Computed values

Q: What does HSE06 ΔSCF on r2SCAN geometries give for the O atom (of those within 4 Å) whose 1s level changes most at an O vacancy (charge +2) in a-InGaZnO4 at a low density of 4.75 g/cm³ (remark: not checked against measurements; a learned potential made the glass; some sites aren't minima in HSE06; some sites include a lasting rearrangement of the glass)?
A: The O 1s binding energy shift scatter (1σ, 31 sites) is 0.38 eV.